DFT results

compound & space group & case & expt. & functional & remark & result \\
\hline
Sn$_{2}$PbCdS$_{4}$ & Cmmm, No. 65 & - & - & vdW-DF-cx & - & E$_{f}$ -0.74 eV per atom \\
ordered Al$_{1.5}$Ga$_{2.5}$C$_{3}$ & Pm, No. 6 & - & - & DFT-PBEsol & - & E$_{f}$ 0.28 eV per atom \\
Ta$_{2}$Ag$_{2}$C & R$\bar{3}$m, No. 166 & - & - & DFT-HSE06 & - & density of electronic states g(E) within roughly 0.2 eV on either side of the Fermi level 0.428 states/eV per atom; arithmetic mean of the Voigt and Reuss shear moduli 38.87 GPa; Young's modulus (Voigt–Reuss–Hill average) 107.4 GPa; elastic tensor component C$_{11}$ 240.0 GPa; elastic tensor component C$_{12}$ 156.2 GPa; elastic tensor component C$_{13}$ 96.12 GPa \\
Zr$_{2}$O & P4$_{2}$/mnm, No. 136 & - & - & HISS & - & density of electronic states g(E) within roughly 0.2 eV on either side of the Fermi level 0.344 states/eV per atom \\
Cu$_{2}$ZnSnSe$_{2}$Te$_{2}$ & C2, No. 5 & - & - & SG4 & - & density of electronic states g(E) within roughly 0.2 eV on either side of the Fermi level 0.077 states/eV per atom \\
ZrTa$_{2}$Fe$_{3}$ & P4/mmm, No. 123 & biaxial ε$_{∥}$ = +1.2%, (001) plane & - & PET-OMat-S (machine-learned potential) & - & energy relative to the unstrained structure 3.679 meV/atom; ⟨σ$_{∥}$⟩ (tension positive) 3.219 GPa \\
NbGaF$_{3}$ & Pm$\bar{3}$m, No. 221 & - & - & SevenNet-l3i5 (machine-learned potential) & - & mean atomic volume 16.8 Å^3/atom \\
SmNiRuGe2 & I-4m2 & at 3 GPa & - & DFT-PBEsol & - & total magnetic moment per atom 1.16 μB per atom \\
Ag12AuSb3 & Fmm2 & - & - & DFT-PBEsol & - & mean atomic volume 18.1 Å^3/atom \\
BaNbP$_{2}$O$_{8}$ & P$\bar{3}$m1, No. 164 & +2.25% shear, axes [0001] and [1$\bar{1}$00] & - & DFT-PBEsol & - & energy relative to the unstrained structure 0.961 meV/atom; tangential stress 0.928 GPa \\
PbReF$_{6}$ & R$\bar{3}$, No. 148 & - & - & DFT-PBEsol & - & mean atomic volume 17.3 Å^3/atom \\
GST124 & R3m, No. 160 & - & GeSb2Te4 (stable, layered, R-3m): density 6.467 g/cm³ (calculated from lattice parameters) & r²SCAN+rVV10 & - & a 4.227 Å; lattice parameter c 42.88 Å; ρ 6.205 g/cm3; ⟨d$_{NN}$⟩ 2.967 Å; shortest Ge–neighbor distance in the first coordination shell 2.816 Å; largest Ge–ligand distance in the first coordination shell 2.816 Å \\
Bi$_{2}$InS$_{4}$Cl & C2/m, No. 12 & - & - & LAK & doubtful & m$_{h}$* (harmonic average over directions) 0.893 m₀ \\
CaMg$_{2}$Ir & Cmcm, No. 63 & +1% biaxial strain parallel to (001), zero out-of-plane strain & - & PET-OMAD-S (machine-learned potential) & - & energy relative to the unstrained structure 1.284 meV/atom; ⟨σ$_{∥}$⟩ (tension positive) 1.004 GPa \\
silver oxide & Imma, No. 74 & - & Ag2O (Pn-3m): density 7.1 g/cm³ (293 to 298 K) & DFT-r2SCAN & - & ρ 7.792 g/cm3; ⟨d$_{NN}$⟩ 2.141 Å; a 7.293 Å; lattice parameter b 8.484 Å; lattice parameter c 3.193 Å; average nearest-neighbor distance at the 2-coordinate Ag site 2.142 Å \\
UPt2Sn & P63/mmc & +0.8% biaxial strain in the (0001) plane & - & WC & - & total magnetic moment per atom 0.34 μB per atom \\
EuCa6 & R-3 & - & - & DFT-r2SCAN & - & density of electronic states g(E) within roughly 0.2 eV on either side of the Fermi level 1.154 states/eV per atom; electron spin polarization in an energy window around E$_{F}$ 14.77 %; maximum spin magnetic moment on a single atom 7.368 μB \\
C$_{6}$H$_{12}$S$_{2}$ & P$\bar{1}$, No. 2 & 1.5 GPa & - & evGW0@r²SCAN & - & calculated min. direct gap 5.085 eV \\
Ta2W3 & I4/mmm & - & - & DFT-r2SCAN & - & mean atomic volume 16.6 Å^3/atom \\
Ta6CuP2 & P-62m & - & - & DFT-PBEsol & - & ρ 14.38 g/cm3; ⟨d$_{NN}$⟩ 2.563 Å; a 6.790 Å; lattice parameter c 3.502 Å; average first-shell bond length around the Ta site 2.836 Å \\
Al$_{2}$Ge$_{3}$ & Fmmm, No. 69 & - & - & HSE12s & - & density of electronic states g(E) within roughly 0.2 eV on either side of the Fermi level 0.372 states/eV per atom \\
LuCu$_{6}$Se$_{8}$ & Fm$\bar{3}$m, No. 225 & - & - & DFT-r2SCAN & - & E$_{f}$ -0.34 eV per atom \\
In$_{6}$N$_{2}$P$_{3}$Sb & Pm, No. 6 & - & - & PET-OMat-S (machine-learned potential) & - & bulk modulus 63 GPa \\
ZrTaHf$_{6}$ & Amm2, No. 38 & - & - & r²SCAN+SOC & - & density of electronic states g(E) within roughly 0.2 eV on either side of the Fermi level 0.885 states/eV per atom \\
CaCoIn & Pnma, No. 62 & using the CaRhIn cell parameters & - & DFT-PBEsol & - & density of electronic states g(E) within roughly 0.4 eV on either side of the Fermi level 1.146 states/eV per atom; electron spin polarization in an energy window around E$_{F}$ -7.57 %; maximum spin magnetic moment on a single atom 0.089 μB \\
C12H12Br4CuN2 & P-1 & -0.8% biaxial strain in the (100) plane & - & r²SCAN+rVV10 & doubtful: a missing or small moment may come from starting with too little spin, or none & density of electronic states g(E) within roughly 0.4 eV on either side of the Fermi level 0.087 states/eV per atom \\
HfZrTaSe6 & Cm & on the lattice of HfZrTaS6 & - & HSE06+D3(BJ) & - & density of electronic states g(E) within roughly 0.2 eV on either side of the Fermi level 0.222 states/eV per atom \\
SnGe$_{2}$C$_{3}$Si$_{2}$ & P1, No. 1 & biaxial ε$_{∥}$ = -2.4%, (001) plane & - & DFT-r2SCAN & - & energy relative to the unstrained structure 14.81 meV/atom; ⟨σ$_{∥}$⟩ (tension positive) -7.056 GPa \\
PtAu3Cu2Al10 & Amm2 & - & - & DFT-r2SCAN & - & E$_{f}$ -0.21 eV per atom \\
RbKMg$_{2}$BiSb & Aem2, No. 39 & - & - & evGW0@PBEsol & - & calculated min. direct gap 1.136 eV \\
Cs$_{2}$NaMnH$_{6}$ & P$\bar{3}$m1, No. 164 & parallel magnetic moments & - & DFT-PBEsol & - & a 6.174 Å; lattice parameter c 5.598 Å; ρ 3.143 g/cm3; ⟨d$_{NN}$⟩ 2.003 Å \\
HfTi2Pt4Sb4 & Aem2 & - & - & OFR2 & - & m$_{e}$* 0.99 m₀ \\